DFT results

[PET-OMat-S (machine-learned potential)] ordered Sr2.5Ca0.5Li2 in P4/mmm: bulk elastic modulus = 12 GPa
[HSE06 hybrid DFT] BaRh3Sn2 in P6/mmm: bulk elastic modulus = 116 GPa
[r2SCAN meta-GGA] 9R-ZnS: bulk elastic modulus = 78 GPa [experiment: ZnS (phase not stated): bulk modulus 77 GPa]
[DFT (PBEsol)] Ti15Cd6Bi2As in Fmmm: bulk elastic modulus = 112 GPa